Calculated properties

Na3Cd3RuO8 [R-3m] / r2SCAN meta-GGA / nearest neighbours (Ru–O): 1.91 Å / nearest neighbours (Cd–O): 2.19 Å / nearest neighbours (Na–O): 2.36 Å
TlCsTe2 [I4/mcm] / r²SCAN+rVV10 / nearest neighbours (Tl–Te): 2.90 Å / nearest neighbours (Cs–Cs): 3.81 Å
K3AcNp2S6 [C2/m] / r²SCAN+rVV10 / nearest neighbours (Np–S): 2.84 Å / nearest neighbours (Ac–S): 2.97 Å / nearest neighbours (K–S): 3.15 Å
In2Ti4CN [P-3m1] / r2SCAN meta-GGA / nearest neighbours (Ti–N): 2.10 Å / nearest neighbours (Ti–C): 2.12 Å / nearest neighbours (Ti–In): 2.99 Å
Zn8Cu5 [I-43m] / r2SCAN meta-GGA / nearest neighbours (Cu–Zn): 2.50 Å
BiK2Rb4Sb [P-6m2] / r²SCAN+rVV10 / nearest neighbours (K–Bi): 3.56 Å / nearest neighbours (K–Sb): 3.56 Å / nearest neighbours (Rb–Rb): 3.71 Å / nearest neighbours (Rb–Sb): 3.76 Å
K2PbO3 [Cmc21] / r2SCAN meta-GGA / nearest neighbours (Pb–O): 2.03 Å / nearest neighbours (K–O): 2.66 Å
Sr2Pd6In [C2/m] / r2SCAN meta-GGA / nearest neighbours (Pd–In): 2.65 Å / nearest neighbours (Sr–Pd): 3.05 Å
Ga3Ni12W [P4/mmm] / r2SCAN meta-GGA / nearest neighbours (Ni–Ga): 2.47 Å / nearest neighbours (Ni–Ni): 2.49 Å / nearest neighbours (W–Ni): 2.50 Å
V5CrGe2 [P-4m2] / r2SCAN meta-GGA / nearest neighbours (V–V): 2.33 Å / nearest neighbours (V–Cr): 2.35 Å / nearest neighbours (V–Ge): 2.63 Å
Cs2TiI2Cl4 [I4/mmm] / r²SCAN+rVV10 / nearest neighbours (Ti–Cl): 2.34 Å / nearest neighbours (Ti–I): 2.78 Å / nearest neighbours (Cs–Cl): 3.73 Å
Ti5Al2Sn [I4/mmm] / r2SCAN meta-GGA / nearest neighbours (Ti–Al): 2.81 Å / nearest neighbours (Ti–Sn): 2.86 Å